Calculated properties

zirconium tin selenide ZrSnSe4, Ga_Sn defect in a sheet, dopant: Ga, 25% by DFT (PBEsol) -> electronic DOS in a window of about ±0.4 eV centered on the Fermi energy 0.313 states/eV per atom
Ti-Au compound TiAu4 [C2/m], Co_Ti defect, 1 out of 6 by HSE03 -> electronic DOS in a window of about ±0.4 eV centered on the Fermi energy 0.281 states/eV per atom, spin polarization around the Fermi energy 1.25 %, total spin moment m_s of the cell 3.748 μ_B, largest atomic spin magnetic moment 2.592 μ_B